First-principles data

r²SCAN with HSE06 band edges predicts that Pb_{Bi} in tetragonal scheelite BVO (in the growth that favours it most) has a formation energy E_f of the defect with charge +1 for a Fermi level at the top of the valence band of 0.16 eV.
r2SCAN gives the strontium rhodium oxide SrRh2O4 in I4_1 a magnetic moment at the Rh site of 0.50 Bohr magnetons.
r2SCAN gives gold-197 Mössbauer spectra of intermetallic Ti2RhAu in P4/mmm a QS(Au) of -0.70 mm/s, an electric field gradient Vzz at Au of -6.58 ×10²¹ V/m² and an Au-site field-gradient asymmetry parameter of 0.00.
r2SCAN gives ScCoRhIn in F-43m a mean spins by Hirshfeld partitioning (Co) of 1.32 μB.
HSE06 with a spin-orbit shift gives the antimonene/BiTeI vdW heterojunction (remark: unreliable, as it has next to no gap) a calculated band gap of BiTeI of 0.974 eV and a calculated band gap of antimonene of 1.466 eV.
r2SCAN predicts that NiPd14Au in Amm2 has an absolute value of the nuclear quadrupole coupling constant of gold of 68.2 MHz and a highest ν_NQR(Au) of 36.1 MHz.
r²SCAN + spin-orbit coupling gives intermetallic HfCo2Pd in P4/mmm a magnetocrystalline anisotropy energy per unit volume of 4.22 MJ/m³, an E_MCA of 0.74 meV per magnetic atom, an anisotropy field of 28 T, a hardness parameter κ of 6.06 and a theoretical limit of the magnetic energy product (BH)_max of 29 kJ/m³.
r²SCAN+rVV10 with HSE06 band edges predicts that Fd-3m Si(111) on Pnma SrCaGe(100) (remark: this method missed its lab check) has a valence band offset ΔEv (positive if lower in SrCaGe) of -0.20 eV.
r²SCAN+rVV10 gives GeI2 on BiITe an interfacial dipole step ΔV of -0.053 eV.
r2SCAN gives Al4GeS7 in Pmn21 an Al root mean square displacement (1D RMSD) at 0 K of 0.054 Å, a Ge root mean square displacement (1D RMSD) at 0 K of 0.050 Å and a S root mean square displacement (1D RMSD) at 0 K of 0.061 Å.
r2SCAN gives the calcium lead mercury oxide CaPbHgO4 in P2/m an absolute value of the nuclear quadrupole coupling constant of mercury of 114 MHz and a highest ν_NQR(Hg) of 65.1 MHz.
r²SCAN+rVV10 predicts that I-42d ZnGeP2 (100) deposited on F-43m GaP (100), coincidence cell 2 (remark: not checked against measurements) has a valence band offset ΔEv (positive if lower in GaP) of 0.14 eV.